First-principles data

| formula | functional | remark | result |
|---|---|---|---|
| Ba3SiO5 (112)/SiC (110) [F-43m] stack | r2SCAN+rVV10 | - | W_sep 1.31 J m⁻²; shortest nearest-neighbour distance across the interface 1.67 Å; dipole potential step across the interface -3.41 eV |
| Mg (10-10)/Cu2ZnGeS4 (001) stack | r2SCAN+rVV10 | this method failed a lab check: work of separation | W_sep 1.15 J m⁻² |
| ZrMo2 (110)/body-centered cubic W (110) stack | r2SCAN+rVV10 | - | W_sep 5.34 J m⁻²; shortest nearest-neighbour distance across the interface 2.63 Å; contact potential Vc -1.09 eV |
| RbYS2 (11-20)/hexagonal CdSe (11-20) stack | r2SCAN+rVV10 | - | W_sep 0.630 J m⁻²; shortest nearest-neighbour distance across the interface 2.54 Å; dipole potential step across the interface -1.33 eV |
| ScN (100)/SnO2 (100) stack | r2SCAN+rVV10 | - | W_sep 1.55 J m⁻²; shortest nearest-neighbour distance across the interface 2.04 Å; dipole potential step across the interface -2.48 eV |
| Ni2Si (100)/Co2Si (100) stack | r2SCAN+rVV10 | - | W_sep 6.02 J m⁻²; shortest nearest-neighbour distance across the interface 2.26 Å; contact potential Vc 0.652 eV |
| Nb5Se4 (100)/Fe3Si (110) stack | r2SCAN+rVV10 | - | W_sep 1.60 J m⁻²; shortest nearest-neighbour distance across the interface 2.35 Å; contact potential Vc -0.715 eV |
| RbLuSe2 (0001)/MgCl2 (0001) stack | r2SCAN+rVV10 | - | W_sep 0.120 J m⁻²; shortest nearest-neighbour distance across the interface 3.34 Å; dipole potential step across the interface -0.209 eV |
| BiOCl (001)/cubic SrZrO3 (100) stack | r2SCAN+rVV10 | - | W_sep 0.376 J m⁻²; shortest nearest-neighbour distance across the interface 3.09 Å; dipole potential step across the interface -0.0341 eV |
| Ag (110)/K2PtCl4 (100) stack | r2SCAN+rVV10 | this method failed a lab check: work of separation | W_sep 0.377 J m⁻² |
| Al (100)/NiSi3P4 (100) stack | r2SCAN+rVV10 | this method failed a lab check: work of separation | W_sep 1.64 J m⁻² |
| Ca2Sn (001)/t-HfO2 (001) stack | r2SCAN+rVV10 | - | W_sep 1.24 J m⁻²; shortest nearest-neighbour distance across the interface 2.30 Å |